Q: What does PBEsol give for NaSbF₆ (Fm3̄m, #225) (remark: doubtful)?
A: The harmonic mean of the directional hole effective masses is 5.106 m₀.

Task: estimate the LDA result for PbCdSe₂ (Pmmn, #59) (remark: doubtful: the gap is so narrow that the bands may be inverted).
Answer: harmonic mean of the directional hole effective masses 0.147 m₀

Q: What does rVV10 give for C₁₀H₂₄P₂O₄ (C2/m, #12) (-1% strain applied along the [001] axis) (remark: doubtful)?
A: The harmonic mean of the directional hole effective masses is 3.115 m₀.

Task: estimate the PBEsol result for Cs₂GeCl₂At₂ (I4/mmm, #139) (in the Cs₂SnCl₂At₂ lattice).
Answer: harmonic mean of the directional hole effective masses 0.774 m₀, Hill-averaged shear modulus G_H 4.74 GPa, modulus of elasticity (Hill average) 11.91 GPa, elastic constant C11 22.15 GPa and elastic constant C12 8.20 GPa

Task: estimate the PBEsol result for Ba6MoWO12 (R-3) (+2% biaxial strain in the (10-10) plane, other dimensions held) (remark: doubtful).
Answer: harmonic mean of the directional hole effective masses 4.545 m₀

Experiment gives unstrained CdSe (P63mc) a hole mass of 0.6 m_e.
Q: What does GLLB-SC give for zinc-blende CdSe (F-43m) (+1.5% uniaxial strain along [111])?
A: The harmonic mean of the directional hole effective masses is 0.245 m₀.

Q: What does PBEsol give for Pb₃SSeTe (P3m1, #156) (remark: doubtful)?
A: The harmonic mean of the directional hole effective masses is 0.106 m₀.

Task: estimate the PBEsol result for Ti₅Pt₄NiGe₅ (R3m, #160) (P = 1.5 GPa).
Answer: harmonic mean of the directional hole effective masses 0.805 m₀

Task: estimate the MVS result for C₆H₈S₄ (P1, #1) (P = 4 GPa) (remark: doubtful).
Answer: harmonic mean of the directional hole effective masses 2.412 m₀

Experimentally, unstrained ZnO (wurtzite, P63mc) has a hole mass of 0.59 m_e (single value).
Task: estimate the r²SCAN result for wurtzite ZnO (P6₃mc, #186) (under biaxial strain of +1.2% in the (101̄0) plane).
Answer: harmonic mean of the directional hole effective masses 0.596 m₀, E_strain 2.062 meV per atom and ⟨σ_∥⟩ (tension positive) 2.358 GPa

Task: estimate the r²SCAN result for HgAlNO (Pmma, #51).
Answer: harmonic mean of the directional hole effective masses 1.224 m₀

Q: What does HLE16 give for CS2 (P42/mnm) (at 6 GPa) (remark: doubtful)?
A: The harmonic mean of the directional hole effective masses is 0.840 m₀.

Q: What does rVV10 give for SrMgSCl2 (P2/m) (remark: doubtful)?
A: The harmonic mean of the directional hole effective masses is 1.003 m₀.

Q: What does optB88-vdW give for LuBiO₃ (R3c, #161) (remark: doubtful)?
A: The harmonic mean of the directional hole effective masses is 2.204 m₀.

Q: What does TASK give for C6H6O7 (P212121) (at 2 GPa)?
A: The harmonic mean of the directional hole effective masses is 8.381 m₀.

Q: What does rSCAN give for K₂HgSnS₄ (C2, #5)?
A: The harmonic mean of the directional hole effective masses is 2.009 m₀.

Q: What does rVV10 give for C₃₀H₁₈ (C2/c, #15) (P = 4 GPa)?
A: The harmonic mean of the directional hole effective masses is 1.108 m₀.

Q: What does rev-vdW-DF2 give for Mg₃Sn₂ZnO₆ (P4mm, #99)?
A: The harmonic mean of the directional hole effective masses is 2.143 m₀.

Q: What does r²SCAN give for TiSSe (I212121) (+2% uniaxial strain along [010], other dimensions held)?
A: The harmonic mean of the directional hole effective masses is 1.041 m₀, the E_strain is 0.392 meV per atom and the uniaxial stress (tension positive) is 0.361 GPa.

Q: What does vdW-DF-cx give for SbOBr (P4/nmm, #129) (remark: doubtful: it relaxed to a cell whose proportions differ from the given one's by over 8%)?
A: The harmonic mean of the directional hole effective masses is 0.714 m₀.

Q: What does PBEsol give for CsBiS₂ (R3m, #160)?
A: The harmonic mean of the directional hole effective masses is 1.380 m₀, the Hill-averaged shear modulus G_H is 20.80 GPa, the modulus of elasticity (Hill average) is 53.21 GPa, the elastic constant C11 is 65.34 GPa and the elastic constant C12 is 25.94 GPa.

Q: What does LDA give for LaScH₂ClI₃ (P3m1, #156)?
A: The harmonic mean of the directional hole effective masses is 1.717 m₀.

Q: What does BEEF-vdW give for ordered GaTe₀.₅Se₀.₅ (P3m1, #156)?
A: The harmonic mean of the directional hole effective masses is 0.339 m₀, the Hill-averaged shear modulus G_H is 11.36 GPa, the modulus of elasticity (Hill average) is 27.36 GPa, the elastic constant C11 is 68.16 GPa and the elastic constant C12 is 14.81 GPa.

Q: What does LDA give for rhombohedral S (remark: doubtful: it relaxed to a cell whose proportions differ from the given one's by over 8%)?
A: The harmonic mean of the directional hole effective masses is 1.265 m₀.